First-principles data

Compound	System	Method	Remark	E(+2/+1) − EV, with EV of amorphous Al2O3 [eV]	E(+1/0) − EV, with EV of amorphous Al2O3 [eV]
V_O near the a-Al2O3/a-SiO2 interface	interface 2, depth 1.4 Å into a-SiO2, CN(Al) = 1, CN(Si) = 1	HISS	one site in one model; a metastable level in HSE06; not converged with the cell's size; the same calculation in HSE06 missed its lab check	4.42	3.01